First-principles data

Within HSE06, alpha-P3N5 (C2/c) is found to have a high-frequency dielectric constant of 3.66, a refractive index of 1.91, a birefringence Δn of 0.117, a below-bandgap Fresnel reflectance of 0.098 and an electronic polarisability of 11.1 Å³ per formula unit. silver chromium disulfide (AgCrS2) (R3m) was studied in HSE06, where its high-frequency dielectric constant equals 8.18, its refractive index equals 2.86, its birefringence Δn equals 0.039, its below-bandgap Fresnel reflectance equals 0.232 and its electronic polarisability equals 12.3 Å³ per formula unit. α′-gallium(III) sulfide (Cc) was studied in HSE06, where its high-frequency dielectric constant equals 5.32, its refractive index equals 2.31, its birefringence Δn equals 0.038, its below-bandgap Fresnel reflectance equals 0.156 and its electronic polarisability equals 15.4 Å³ per formula unit. As measured, it has a size of the birefringence of 0.0239 (β, monoclinic, single crystal). As measured, Ga2S3 (γ, F-43m) has an electronic permittivity of 5.8 (298 K, infrared reflectivity). C16H12CoN8 (P-1) was studied in HSE06, where its high-frequency dielectric constant equals 3.03, its refractive index equals 1.74, its birefringence Δn equals 0.551, its below-bandgap Fresnel reflectance equals 0.073 and its electronic polarisability equals 37.3 Å³ per formula unit. Within r2SCAN+U and HSE06, In2 Mn1 O6 Ti1 (R3) is found to have a high-frequency dielectric constant of 4.63, a phonon contribution to the static permittivity of 13.1, a refractive index of 2.15, a birefringence Δn of 0.081, a below-bandgap Fresnel reflectance of 0.133 and an electronic polarisability of 15.5 Å³ per formula unit. Within r2SCAN and r2SCAN+rVV10, S4 Sn1 Zr1 (C2/m) is found to have a high-frequency dielectric constant of 7.96, a phonon contribution to the static permittivity of 22.7, a refractive index of 2.82, a birefringence Δn of 0.823, a below-bandgap Fresnel reflectance of 0.227 and an electronic polarisability of 23.2 Å³ per formula unit. Within r2SCAN+U and HSE06, Cr2 Ge1 Ni1 O6 (R3) is found to have a high-frequency dielectric constant of 4.72, a phonon contribution to the static permittivity of 5.78, a refractive index of 2.17, a birefringence Δn of 0.012, a below-bandgap Fresnel reflectance of 0.137 and an electronic polarisability of 12.8 Å³ per formula unit. Within r2SCAN and r2SCAN+rVV10, defect chalcopyrite mercury indium selenide is found to have a high-frequency dielectric constant of 7.70, a phonon contribution to the static permittivity of 4.94, a refractive index of 2.78, a birefringence Δn of 0.036, a below-bandgap Fresnel reflectance of 0.221 and an electronic polarisability of 33.0 Å³ per formula unit. Al3 As1 Se3 (Cm) was studied in r2SCAN and r2SCAN+rVV10, where its high-frequency dielectric constant equals 6.07, its phonon contribution to the static permittivity equals 2.58, its refractive index equals 2.46, its birefringence Δn equals 0.026, its below-bandgap Fresnel reflectance equals 0.178 and its electronic polarisability equals 25.4 Å³ per formula unit. Within r2SCAN+U+rVV10 and HSE06, CdI2-type titanium dichloride is found to have a high-frequency dielectric constant of 3.44, a phonon contribution to the static permittivity of 1.15, a refractive index of 1.86, a birefringence Δn of 0.251, a below-bandgap Fresnel reflectance of 0.090 and an electronic polarisability of 7.38 Å³ per formula unit. Within HSE06, Sn2 Sr1 Te3 (P-3m1) is found to have a high-frequency dielectric constant of 14.3, a refractive index of 3.79, a birefringence Δn of 0.623, a below-bandgap Fresnel reflectance of 0.339 and an electronic polarisability of 39.6 Å³ per formula unit. O8 P2 Si1 Sn1 (C2/m) was studied in HSE06, where its high-frequency dielectric constant equals 3.22, its refractive index equals 1.79, its birefringence Δn equals 0.037, its below-bandgap Fresnel reflectance equals 0.081 and its electronic polarisability equals 14.3 Å³ per formula unit. Ag3AsS4 (I-42m) was studied in HSE06, where its high-frequency dielectric constant equals 6.55, its refractive index equals 2.56, its birefringence Δn equals 0.033, its below-bandgap Fresnel reflectance equals 0.192 and its electronic polarisability equals 28.2 Å³ per formula unit. Within r²SCAN, Bi2 Pd1 Ru1 Zr2 (I-42d) is found to have a high-frequency dielectric constant of 19.2, a phonon contribution to the static permittivity of 8.26, a refractive index of 4.38, a birefringence Δn of 0.029, a below-bandgap Fresnel reflectance of 0.395 and an electronic polarisability of 27.4 Å³ per formula unit. Within HSE06, Ba2 Ho1 O6 Sb1 (Fm-3m) is found to have a high-frequency dielectric constant of 3.82, a refractive index of 1.95, a birefringence Δn of 0.000, a below-bandgap Fresnel reflectance of 0.104 and an electronic polarisability of 17.2 Å³ per formula unit. Ba1 O4 Sr1 (C2/m) was studied in HSE06, where its high-frequency dielectric constant equals 3.11, its refractive index equals 1.76, its birefringence Δn equals 0.100, its below-bandgap Fresnel reflectance equals 0.076 and its electronic polarisability equals 9.21 Å³ per formula unit. As1 Hg3 I1 Se4 (P63mc) was studied in HSE06, where its high-frequency dielectric constant equals 7.71, its refractive index equals 2.78, its birefringence Δn equals 0.501, its below-bandgap Fresnel reflectance equals 0.221 and its electronic polarisability equals 42.8 Å³ per formula unit. Fe1 O6 Sb1 Ti1 (P42nm) was studied in r2SCAN+U and HSE06, where its high-frequency dielectric constant equals 5.05, its phonon contribution to the static permittivity equals 20.7, its refractive index equals 2.25, its birefringence Δn equals 0.149, its below-bandgap Fresnel reflectance equals 0.148 and its electronic polarisability equals 13.4 Å³ per formula unit. LaVO3 (Imma) was studied in HSE06, where its high-frequency dielectric constant equals 5.15, its refractive index equals 2.27, its birefringence Δn equals 0.148, its below-bandgap Fresnel reflectance equals 0.151 and its electronic polarisability equals 8.39 Å³ per formula unit. Within HSE06, Ca1 Ge2 O7 V1 (C2) is found to have a high-frequency dielectric constant of 3.84, a refractive index of 1.96, a birefringence Δn of 0.050, a below-bandgap Fresnel reflectance of 0.105 and an electronic polarisability of 15.5 Å³ per formula unit. Within HSE06, double perovskite cesium sodium bismuth chloride is found to have a high-frequency dielectric constant of 2.93, a refractive index of 1.71, a birefringence Δn of 0.000, a below-bandgap Fresnel reflectance of 0.069 and an electronic polarisability of 29.2 Å³ per formula unit. Within r2SCAN and r2SCAN+rVV10, Ag2CdSnSeS3 (Cm) is found to have a high-frequency dielectric constant of 7.41, a phonon contribution to the static permittivity of 2.99, a refractive index of 2.72, a birefringence Δn of 0.071, a below-bandgap Fresnel reflectance of 0.214 and an electronic polarisability of 32.4 Å³ per formula unit. Within r2SCAN and r2SCAN+rVV10, PdSeS (P212121) is found to have a high-frequency dielectric constant of 13.3, a phonon contribution to the static permittivity of 0.77, a refractive index of 3.65, a birefringence Δn of 1.241, a below-bandgap Fresnel reflectance of 0.325 and an electronic polarisability of 11.8 Å³ per formula unit. La5Y11O24 (P1) was studied in r²SCAN, where its high-frequency dielectric constant equals 3.85, its phonon contribution to the static permittivity equals 10.6, its refractive index equals 1.96, its birefringence Δn equals 0.006, its below-bandgap Fresnel reflectance equals 0.106 and its electronic polarisability equals 74.4 Å³ per formula unit.